Computed values

r2SCAN+rVV10 run on Ru(0001), with a quarter layer of O in hcp hollows (2×2), etch step *Ru + *OH + HCl(g) → *Ru-Cl + H2O(g) (HCl turning OH into H2O; once the site has reacted with 1 HCl), in-plane supercell area: 1.01 nm2 finished: ZPVE correction to the adsorption energy before reaction = 0.04 eV, ΔZPE of reaction (separated reactants → separated products) = 0.07 eV
r2SCAN run on Si (space group Fd-3m, no. 227), uniaxial tension along [111] superimposed on a constant hydrostatic pressure of 4 GPa, other stress components relaxed, stress and strain relative to the hydrostatic state finished: bond length d of the most stretched Si–Si pair at a tensile strain of 0% = 2.326 Å, bond length d of the most stretched Si–Si pair at a tensile strain of 1% = 2.339 Å, bond length d of the most stretched Si–Si pair at a tensile strain of 2.5% = 2.360 Å, bond length d of the most stretched Si–Si pair at a tensile strain of 5% = 2.399 Å, bond length d of the most stretched Si–Si pair at a tensile strain of 7.5% = 2.443 Å, bond length d of the most stretched Si–Si pair at a tensile strain of 10% = 2.492 Å
transition-state theory on optB88-vdW//r2SCAN+rVV10 run on amorphous Al2O3 film surface with an areal OH density of 7.2/nm², reaction EtSH → SEt* + H* (by S-H scission; EtSH = ethanethiol), 1.11 nm² supercell, gas pressure 10 Pa (remark: r2SCAN+rVV10 missed its lab check on sticking probabilities; one patch of a glass that a learned potential made; the slab has a lower form; with estimated vibrations) finished: log10 of the surface reaction rate constant relative to the adsorbed state, k in s⁻¹, T = 250 °C = 6.1
HISS run on bixbyite In2O3, vacancy–H complex (V(O)–H(i)), N↑ − N↓ equivalent to 1 μB at q = +2 and 0 μB at q = +1, higher-lying local minimum at q = +1 (remark: one charge is never the lowest (negative U); the pair isn't bound at some charges; the host also self-traps holes; from an extrapolated curve; such barriers missed their lab check, and real ones can be far lower) finished: Marcus barrier height for hole trapping at the defect with charge +1 = 2.26 eV
rev-vdW-DF2//r2SCAN+rVV10 run on amorphous SiO2 presenting 1.4 free OH per nm², reaction Si* + CF3COOH(g) → Si(CF3COO)* + H* (on O) at a top Si atom (originally bonded to 4 O), in-plane supercell area: 1.45 nm2 (remark: not checked against measurements; one patch of a glass that a learned potential made; the site is in a strained three-membered ring; the surface is metastable, as it has a lower form) finished: energy change on ligand uptake = -1.40 eV
LDA run on bilayer of α-In2Se3-type In2S3 (fourfold side down) in AbBcA BaAcB stacking, sites labeled bottom to top, uppercase for anions and lowercase for cations (remark: not checked against measurements; rough, as the gap is nearly or fully closed; a layer's own planes slip at some shifts, so it may keep its form only by symmetry) finished: vacuum-aligned VBM (upper-side vacuum) = -7.172 eV, energy of the conduction band bottom with the top-side vacuum level set to zero = -7.212 eV
PBE0-D3(BJ)//ωB97X-D3(BJ) run on gas-phase dissociation FeCp(NH2) → FeCp + NH2 (remark: not checked against measurements; a ground state's spin is unsure) finished: bond strength (BDE, 0 K) = 3.53 eV
PBEsol run on TiIrSi (space group Pnma, no. 62), structure optimized with r2SCAN, axes chosen so that c > a > b finished: product of bulk resistivity and electron mean free path for current along a, with constant mean free path = 22.0 ×10⁻¹⁶ Ω m², (ρ₀λ)_b, constant mean free path = 17.6 ×10⁻¹⁶ Ω m², ρλ along the c axis at constant λ = 14.4 ×10⁻¹⁶ Ω m², resistivity scaling figure of merit ρλ (constant-λ approximation, from orientation-averaged σ) = 17.5 ×10⁻¹⁶ Ω m²
rev-vdW-DF2 run on reaction Ti(N(CH3)2)2(NH3)Cl* → Ti(N(CH3)2)2(HCl)(NH2)* on N/Ti-terminated TiN(100) finished: r(N···H) of the scissile bond in the transition structure = 2.89 Å, Cl-H separation at the saddle point for the nascent bond = 1.30 Å, ν_imag of the transition state (magnitude, slab frozen) = 195 cm⁻¹, net Bader charge of the adsorbate at the transition state = -0.23 e, ZPE correction to the forward barrier = -0.19 eV
PBEsol on HSE06 geometries run on (001)Si/SiO2 structure (model no. 4), model's 99 Si atoms bonded to four Si in the Si in a stack (remark: atoms' shifts narrowly missed their lab check; one small model of the interface; the frozen core made Si's shifts 12% too large in test molecules) finished: average initial-state binding-energy shift ΔEB of the Si 2p level from its mean in the silicon interior = -0.04 eV, min. initial-state Si 2p CLS (vs. Si interior average) = -0.62 eV, highest initial-state Si 2p XPS chemical shift from the mean peak position inside the silicon = 0.30 eV
rev-vdW-DF2 run on CN(ads) on Mo3Si(110) with Si termination finished: net Bader charge of the adsorbate = -1.32 e, ΔΦ upon adsorption (1 adsorbate per 1.35 nm²) = 0.15 eV, highest-frequency harmonic mode of the adsorbate = 1426 cm⁻¹
HSE06 on r2SCAN geometries run on amorphous In-Zn mixed oxide with a molar In-to-Zn ratio of 5:1, O atom (neighbours Zn at 1.98 Å (which has 5 O), Zn at 2.07 Å (4 O), Zn at 2.09 Å (5 O), In at 2.20 Å (5 O); 2.34 Å from the defect) with the most spin in its sphere at an O vacancy holding two H (charge +1; as two H on metals; the missing O was bonded to 3 In; nearest metals In at 2.1 Å, In at 2.1 Å, In at 2.2 Å, Zn at 3.3 Å and Zn at 3.4 Å) (remark: a learned potential made the glass; the structure isn't a minimum in HSE06; this form is never the stable one in HSE06) finished: s-orbital spin population in the atom's PAW sphere = 0.007 electrons, p-electron spin moment of the atom within its PAW sphere = 0.227 electrons
transition-state theory on rev-vdW-DF2//r2SCAN+rVV10 run on clean W(110), reaction Ta(NMe2)5 → Ta(NMe2)4* + NMe2* (Ta(NMe2)5 = pentakis(dimethylamido)tantalum) at a full inhibitor layer of acetic acid (bound by AcOH → C2H3O2* + ½ H2; 7.4 per nm²), 1.48 nm² supercell, gas pressure 10 Pa (remark: not checked against measurements; a surface atom is drawn up, over an unknown barrier; from a constrained structure, not a true saddle; the final products' energy is unknown; the inhibitors move aside, over an unknown barrier; with estimated vibrations) finished: log10 of the net rate per site in s⁻¹ at 150 °C, ignoring competing reactions = -90.7, log10 of the net rate per site in s⁻¹ at 250 °C, ignoring competing reactions = -74.6, log10 of the net rate per site in s⁻¹ at 350 °C, ignoring competing reactions = -63.6
ωB97M-V/SMD//B3LYP-D4 run on aqueous-phase Ge–F hydrolysis of Ge(OH)3-F by H2O, microsolvated by 3 additional waters, in pure water, associative channel (remark: this method missed its lab check; the change with temperature is unreliable) finished: Gibbs free energy barrier at 80 °C (largest rise from the reactants or any preceding minimum) = 49.9 kJ mol⁻¹, decadic logarithm of the Eyring–Polanyi rate per bond in s⁻¹ at 80 °C in neat water = 5.5, Gibbs free energy barrier at 160 °C (largest rise from the reactants or any preceding minimum) = 64.0 kJ mol⁻¹, decadic logarithm of the Eyring–Polanyi rate per bond in s⁻¹ at 160 °C in neat water = 5.2
r2SCAN run on a Ga vacancy with added H near the interface of amorphous Al2O3 on amorphous InGaZnO4, 2.2 Å into the amorphous InGaZnO4 from interface 1 (remark: one site in one model; the glass itself may hold the carrier; the passivant doesn't stay bonded at the defect; includes a wider rearrangement of the stack; an unsure charge correction; its depth differs with its charge; the same calculation in HSE06 missed its lab check) finished: (+4/+2) charge transition level above the VBM of amorphous InGaZnO4 = 0.08 eV, (0/-2) charge transition level above the VBM of amorphous InGaZnO4 = 0.84 eV
PBE0-D3(BJ)//ωB97X-D3(BJ) run on gas-phase ion-pair formation e⁻ + WO2(NEtMe)2 → WO(NEtMe)2⁺ + O⁻ + e⁻ (remark: not checked against measurements) finished: 0 K thermochemical threshold energy = 11.88 eV
LAK on r2SCAN geometries run on amorphous InGaZnO4 (cooled at 270 K/ps), In atom (neighbours O at 2.07, 2.07, 2.18, 2.21, 2.43 and 2.43 Å; nearest metal Zn at 2.93 Å; 7.57 Å from the defect) at an O vacancy holding one H (charge 0; as H on metal; the missing O was bonded to 2 In and 2 Zn; nearest metals Zn at 1.7 Å, Zn at 1.7 Å, In at 2.7 Å, Ga at 3.0 Å and In at 3.2 Å) (remark: a learned potential made the glass; the structure isn't a minimum in HSE06; it may ionize in a larger cell; this form is never the stable one in HSE06) finished: s-orbital spin population in the atom's PAW sphere = 0.001 electrons, p-electron spin moment of the atom within its PAW sphere = 0.000 electrons, l = 2 spin population in the atom's PAW augmentation sphere = 0.000 electrons
DD-RSH-CAM run on zinc-blende AlP, B-for-Al substitution (BAl) finished: sole stable charge state = 0.00 e
HSE06 on r2SCAN geometries run on amorphous In-Zn oxide (In:Zn = 1:2), Zn atom (neighbours O at 1.94, 1.98, 2.00 and 2.05 Å; H at 1.77 Å; nearest metal Zn at 2.71 Å; 1.77 Å from the defect) at interstitial H (charge 0; as H on metal; nearest metals Zn at 1.8 Å, Zn at 1.8 Å, Zn at 1.9 Å, Zn at 2.8 Å and In at 3.2 Å) (remark: a learned potential made the glass; the isotropic part lacks core polarization; this form is never the stable one in HSE06) finished: isotropic part of the ⁶⁷Zn hyperfine interaction = -31.9 MHz, smallest-magnitude ⁶⁷Zn A-tensor principal component = -17.4 MHz, ⁶⁷Zn hyperfine principal value (intermediate in magnitude) = -34.5 MHz, principal ⁶⁷Zn HFCC (largest in magnitude) = -43.8 MHz
HSE06 run on Si dangling bond back-bonded to three Si atoms near the interface of a Si(001)/SiO2/Hf0.5Zr0.5O2 stack, depth 0.6 Å in the Si, upper (001) face against SiO2, interface 1 (remark: one site in one model; this method failed its lab check) finished: thermodynamic charge-state transition energy (0/-1) from the top of the silicon valence band = 0.82 eV, (0/-1) charge transition level below the CBM of Si = 0.31 eV, (0/-1) charge transition level above the VBM of amorphous SiO2 = 4.79 eV, trap depth below the conduction band of amorphous SiO2, 0/-1 transition = 2.69 eV, (0/-1) charge transition level above the VBM of amorphous Hf0.5Zr0.5O2 = 3.92 eV, trap depth below the conduction band of amorphous Hf0.5Zr0.5O2, 0/-1 transition = 1.39 eV
B2GP-PLYP-D3(BJ)//ωB97X-D3(BJ) run on gaseous AlMe(CF3), name: methyl(trifluoromethyl)aluminium (remark: not checked against measurements) finished: vertical ionization potential = 8.12 eV, adiabatic IE with rearrangement upon ionization = 5.76 eV, vertical electron affinity (VEA) = 1.24 eV, EA_adiab = 1.64 eV, anion VDE = 1.97 eV
ωB97X-D3(BJ) run on gaseous Ir(C2H4)(CO)⁺, singlet, cation of: carbonyl(ethylene)iridium finished: net Hirshfeld charge on the Ir atom = 0.53 e, q_Hirshfeld(C2H4) = 0.29 e, Hirshfeld fragment charge of CO = 0.18 e
scalar-relativistic r2SCAN run on Cl + Sr system (two neutral atoms in free space), spin treatment: unrestricted, state: lowest found finished: net number of unpaired electrons at 1.8 Å = 1, net number of unpaired electrons at 2 Å = 1, net number of unpaired electrons at 2.2 Å = 1
PBEsol (partly with r2SCAN force constants) + T-matrix and Boltzmann transport run on zinc-blende Ge0.5Si0.5, Pb-for-Ge substitution (PbGe), ordered cell, neutral defect density 1e20 cm⁻³ (remark: the same calculation in r2SCAN missed its lab check; the real, disordered material conducts heat much less well) finished: mode-averaged phonon-defect scattering rate at ν = 0.5 THz = 0.050 ns⁻¹, mode-averaged phonon-defect scattering rate at ν = 1 THz = 1.5 ns⁻¹, mode-averaged phonon-defect scattering rate at ν = 1.5 THz = 65 ns⁻¹, mode-averaged phonon-defect scattering rate at ν = 2 THz = 83 ns⁻¹, mode-averaged phonon-defect scattering rate at ν = 3 THz = 45 ns⁻¹, mode-averaged phonon-defect scattering rate at ν = 4 THz = 50 ns⁻¹